Computed values

compound  case  theory  remark  log10 of the site-normalized net reaction rate in s⁻¹ at 150 °C, with competing channels neglected  log10 of the site-normalized net reaction rate in s⁻¹ at 250 °C, with competing channels neglected  log10 of the site-normalized net reaction rate in s⁻¹ at 350 °C, with competing channels neglected
a-HfO2 with a surface OH coverage of 6.7 per nm²  reaction GaCl3 → GaCl2* + Cl* at a full inhibitor layer of aniline (bound by aniline + OH* → C6H6N* + H2O; 4.2 per nm²), less one molecule per cell,, 1.19 nm² cell, gas at 10 Pa  transition-state theory on r2SCAN+rVV10  not checked against measurements; in the adsorbed product the ligand only bridges to the surface; one patch of a glass that a learned potential made; the product can fall back, so it assumes a further step that takes 1 s; with estimated vibrations  -5.0  -6.1  -7.3